Computed values

Within r2SCAN+rVV10, the etch step (*O)3Si(OH) + HF(g) + HF(g) → (*O)3SiF + HF(g) + H2O(g) (HF replacing OH, with a second HF as the proton's relay) on amorphous SiO2 surface with an OH density of 4.1 nm⁻² (one Si at the site coordinated before the step to O at 1.60, 1.63, 1.64 and 1.64 Å, 1.45 nm² simulation cell) (remark: this method missed its lab check on barriers; one patch of a glass that a learned potential made; one site of one small amorphous model; the surface is metastable, as it has a lower form) is found to have an activation energy from the adsorbed state of 0.66 eV, an apparent activation barrier relative to the separated reactants of -0.63 eV, a reverse activation energy from the adsorbed products of 1.05 eV and a max_(i<j) (Ej − Ei) along the reaction path, including desorption of 1.41 eV.
The reaction GeH3* + H* → GeH2* + H2(g) (elimination from an adsorbed fragment; the group's H leaves with the other site's H, and its Ge atom bonds to that site) at the two atoms of one dimer (Si-GeH3 and Si-H) on hydrogen-passivated (2×1) reconstruction of the silicon (001) surface, outside the reaction site (2.36 nm² surface cell) was studied in HSE06-D3(BJ)//r2SCAN+rVV10 with a CCSD(T) cluster correction (remark: not checked against measurements; a lower path may exist; the saddle may be that of another motion), where its Ea equals 2.96 eV and its reverse activation energy from the adsorbed products equals 1.63 eV.
The etch step Cl2(g) → Cl (held as an anion, near the surface but with no covalent bond to it) + Cl (on the site's own Ge and its neighbour Ge), with the surface's Ge-Ge parted (the first reaction of Cl2 near the Ge-Ge back bond of (*Ge)2(*GeCl)GeCl) on (2×1) Ge(100) with Cl on every dimer atom, one each (1.28 nm² surface cell) was studied in RPBE//r2SCAN+rVV10 (remark: r2SCAN+rVV10 missed its lab check on barriers; another bond may react more easily; the saddle covers only part of the step), where its activation energy from the adsorbed state equals 0.84 eV, its apparent activation barrier relative to the separated reactants equals 0.97 eV, its backward reaction barrier equals 0.21 eV and its overall barrier (largest rise from any state to a later one) equals 0.97 eV.
The reaction Hf-O + NH3 → Hf-NH2 + H-O of one molecule with one Hf-O bond in amorphous-phase HfO2 (at one 3.55 Å bond chosen for a low-lying TS, where the attacked Hf has 6 O neighbors and the leaving O has 3 Hf, at 85°, 95° and 126° to the bond) was studied in PBE0-D3(BJ) on r2SCAN+rVV10 geometries (remark: barely checked against measurements; a learned potential made the glass; other bonds change too; probably about 0.2 eV too low, to judge by coupled cluster on molecules; the search is unsure in glasses with a metal; the attacked bond doesn't fully break), where its energy barrier relative to the most stable pre-reaction complex at the bond equals 0.37 eV.
Within RPBE//r2SCAN+rVV10, the etch step (*Ge)(*GeH)(*Si)Si(OH) + H2O(g) + H2O(g) → (*GeH)(*Si)Si(OH)2 + *GeH + H2O(g) (H2O breaking the Si-Ge back bond, with a second H2O as the proton's relay) on Si0.5Ge0.5(100) with each Si–Ge dimer capped by OH at Si and H at Ge, alternating sides along the row (reacting Si initially bonded to O (1.66 Å), Si (2.36 Å), Ge (2.39 Å) and Ge (2.47 Å), breaking the 2.39 Å bond, cell area 1.22 nm²) (remark: r2SCAN+rVV10 missed its lab check on barriers; a higher saddle may lie on the way; a lower path may exist; one random arrangement of the alloy) is found to have an activation energy from the adsorbed state of 2.02 eV, a transition state energy ETS referenced to the free reactants of 1.43 eV and a reverse activation energy relative to the adsorbed products of 1.38 eV.
Within ωB97M-V//r2SCAN+rVV10, the reaction Hf-N-H* + TaCl5 → Hf-N-TaCl4* + HCl (next cycle's ligand exchange; following N-H* + HfCl4 → N-HfCl3* + HCl and then N-HfCl3* + NH3 → N-HfCl2(NH2)* + HCl and then N-HfCl2(NH2)* + NH3 → N-HfCl(NH2)2* + HCl and then N-HfCl(NH2)2* + NH3 → N-Hf(NH2)3* + HCl; the grafted Hf is bonded to one N and two NH2 of the surface) on β-Si3N4(0001) with 6.0 NH2 and 6.0 NH per nm² (1.50 nm² cell) (remark: r2SCAN+rVV10 missed its lab check on barriers; a higher saddle may lie on the way; other bonds change too) is found to have an activation energy from the adsorbed state of 0.81 eV and a ΔE‡_overall, largest rise from any state to a subsequent one, desorption step included of 1.70 eV.
Within r2SCAN+rVV10, the reaction Mo(NtBu)2(NMe2)2 → Mo(NtBu)2(NMe2)* + NMe2* (Mo(NtBu)2(NMe2)2 = bis(tert-butylimido)bis(dimethylamido)molybdenum) on amorphous TiO2 with 4.1 OH per nm² (1.46 nm² cell) (remark: this method missed its lab check on barriers; a higher saddle may lie on the way; a lower path may exist; one patch of a glass that a learned potential made; the saddle covers only part of the step; the saddle may be that of another motion) is found to have an activation barrier from the adsorbed state of 0.39 eV and a ΔETS (vs. separated reactants) of -1.48 eV.
The reaction F* + H* → HF(g) (recombinative desorption) at an atom of a step's edge and a top atom bonded to it (C-F and Si-H) on otherwise H-covered 4H-SiC(0001) with bilayer steps (2.62 nm² cell) was studied in r2SCAN+rVV10 (remark: this method missed its lab check on barriers), where its Ea equals 3.23 eV and its reverse activation energy from the adsorbed products equals 2.40 eV.